Calculated properties

Q: What does DFT-HSE06 give for a Si dangling bond (backed by three C) near the interface of nitrided SiO2 on the polar faces of 4H-SiC (0.7 Å into the 4H-SiC from interface 1, the Si face, (0001), of 4H-SiC against nitrided SiO2) (remark: one site in one model; this method failed its lab check)?
A: The Franck–Condon level for 0 → -1 above the valence band top of 4H-SiC is 3.44 eV, the reorganisation energy released in charge state -1 after vertical charge transition from 0 is 0.61 eV, the Franck–Condon level for -1 → 0 above the valence band top of 4H-SiC is 2.01 eV, the reorganisation energy released in charge state 0 after vertical charge transition from -1 is 0.82 eV and the 1D configuration coordinate offset ΔQ, charge states 0/-1 is 1.7 amu^½ Å.